Simulation summary

| Compound | Space group | Case | Functional | Remark | Energy of substitution [eV] |
|---|---|---|---|---|---|
| ordered AlP0.5As0.5 | #187 | S_As, 1 in 9 | hybrid DFT (HSE06) | - | -1.54 |
| Au7Zn | #225 | Ga_Zn, 1 in 4 | DFT (LDA) | doubtful: it includes the strain energy of another functional's geometry | 0.05 |
| Na3TeH | #194 | Se_Te, 1 in 6 | PBEsol+D3(BJ) | doubtful: it includes the strain energy of another functional's geometry | -0.22 |
| NiCu2Al2 | #166 | Li_Ni, 1 in 7 | DFT (PBEsol) | - | -0.27 |
| orthorhombic CaZrO3 | Pnma | Er substituting for Ca, 1 in 8 | DFT (r2SCAN) | - | -0.13 |
| LaNiP | #194 | Pd_Ni, 1 in 12 | DFT (r2SCAN) | - | -0.43 |
| LaAlGeO5 | #15 | H_O (3-fold site), 1 in 20 | DFT (PBEsol) | - | 5.80 |
| MgSnPAs | #24 | In_Mg, 1 in 10 | DFT (r2SCAN) | - | 1.60 |
| NbSi4C5 | #156 | Bi_Nb, 1 in 7 | DFT (PBEsol) | - | 3.16 |
| zinc monosulfide | #8 | Si_Zn (site 2 of 5), 1 in 15 | r2SCAN+rVV10 | - | 3.30 |
| Pb4Sn3Se2Te5 | Cm | Na substituting for Pb (site 4 of 4), 1 in 12 | hybrid DFT (HSE06) | doubtful: it includes the strain energy of another functional's geometry | -0.68 |
| tetragonal scheelite bismuth vanadium tetraoxide | #88 | Hf_V, 1 in 4 | hybrid DFT (HSE06) | doubtful: it includes the strain energy of another functional's geometry | -0.48 |
| SnSb2Te4 | R-3m | P substituting for Sb, 1 in 8 | rVV10 | - | 0.90 |
| TaSnS3Se | #156 | Cl_S (site 2 of 3), 1 in 12 | rVV10 | - | -0.21 |
| Hf8CN4 | #166 | O_N (site 2 of 2), 1 in 8 | DFT (PBEsol) | - | -0.80 |
| Y2Rh3Au | R-3m | In substituting for Au, 1 in 4 | PET-MAD-S 1.6 (machine-learned potential) | - | 0.27 |
| AuAg2In | #119 | Cd_In, 1 in 8 | hybrid DFT (HSE06) | - | -0.04 |
| delta-Pd2Al3 | - | Y_Pd, 1 in 18 | vdW-DF-C09 | doubtful: it includes the strain energy of another functional's geometry | 3.46 |
| HfRh4Zn2Si | #123 | Ge_Si, 1 in 4 | DFT (r2SCAN) | - | 0.67 |
| Ag3In | #12 | Sn_In, 1 in 8 | hybrid DFT (HSE06) | - | 0.33 |
| B2 CoGa | #221 | Re_Co, 1 in 16 | DFT (r2SCAN) | - | 1.05 |
| SbS | P-3m1 | Te substituting for Sb (site 2 of 3), 1 in 18 | r2SCAN+D3(BJ) | doubtful: the cells may differ in a second way, such as a distortion that only some of them made, so their differences needn't come from the stated change | 0.83 |
| KMgTlSiTe4 | #23 | Ag_Mg, 1 in 4 | DFT (LDA) | doubtful: it includes the strain energy of another functional's geometry | 2.58 |
| BaIrGe3 | I4mm | Pb substituting for Ge (4-fold site), 1 in 15 | hybrid DFT (HSE06) | - | 0.70 |
| GeSi5C5Sn | #6 | Sb_Sn, 1 in 4 | PET-OMat-S (machine-learned potential) | - | 1.07 |
| B3N2P | #21 | C_N (site 3 of 3), 1 in 8 | DFT (PBEsol) | doubtful: the cell isn't fully relaxed | 2.30 |
| GaAl5PAs5 | #25 | Sb_P, 1 in 4 | PET-MAD-S 1.6 (machine-learned potential) | - | 0.97 |
| La2Pd4AgSi3 | #115 | Au_Pd (site 2 of 3), 1 in 16 | PET-OMat-S (machine-learned potential) | - | 0.57 |
| Y5As3 | P-31m | Si substituting for As, 1 in 18 | hybrid DFT (HSE06) | - | 1.12 |
| Sr2MgAl7 | #115 | Ge_Al (site 3 of 5), 1 in 28 | PET-OMAD-S (machine-learned potential) | - | -0.16 |
| MgCd5SeTe5 | #6 | As_Te (site 1 of 5), 1 in 10 | r2SCAN+D4+SOC | doubtful: it includes the strain energy of another functional's geometry | 1.51 |
| RhClI2 | - | Te_I in a sheet, 1 in 16 | DFT (LDA) | doubtful: it includes the strain energy of another functional's geometry | 1.32 |